{"compound": "freestanding Al2O3 thin film with (100) surfaces and 6 cation layers derived from the bulk θ structure (C2/m)", "system": "indexed with a = 11.8 Å, b = 2.9 Å, c = 5.6 Å, (2×1) slab, each surface with 3 adsorbed H2O per 33 Å²", "method": "one-shot HSE06 on r²SCAN+rVV10 orbitals and geometries", "remark": "not checked against measurements; some molecules are loosely bound and turn easily; sensitive to the arrangement of H; the k-mesh can miss a band edge", "ionization energy averaged over both surfaces [eV]": 6.38, "electron affinity E_vac − EC (avg. of both sides) [eV]": 1.02, "calculated band-gap energy (counting any surface states) [eV]": 5.36}